r²SCAN ΔSCF on r²SCAN+rVV10 geometries run on clean (001) face of HfO2 in the monoclinic phase, surface Hf atom (bonded to 5 O, and to O and F of the adsorbate; 1.2 Å below the adsorbate-free surface's top heavy atom) beside reacted hexafluoroacetylacetone (enol) (split into C5HF6O2 (on Hf and O) and H (on O)), areal coverage of 0.95 per square nanometer (remark: its lab check passed, but had no case like this; the surface is metastable, as it has a lower form; other products may be lower; less sure for a transition metal in a compound) finished: XPS chemical shift of Hf 4f7/2 from the substrate component = 0.07 eV, initial-state term of ΔE_B(Hf 4f7/2) relative to the substrate line = -0.08 eV, final-state term of ΔE_B(Hf 4f7/2) relative to the substrate peak = 0.15 eV